Computed values

formula  space group  case  theory  result
TiNiSi4  R-3m  -  HSE06 hybrid DFT  compression modulus 147 GPa
TiNbCN  I-4m2  -  r2SCAN meta-GGA  ΔEf -1.24 eV atom⁻¹
Cs4Cu4Te3Se  Cm  -1.5% uniaxial strain along [100]  DFT (PBEsol)  strain energy per atom 0.488 meV/atom; uniaxial stress (+ tensile, − compressive) -0.263 GPa
La5YAu4Zn2  I4mm  -  r2SCAN+SOC  ΔEf -0.70 eV atom⁻¹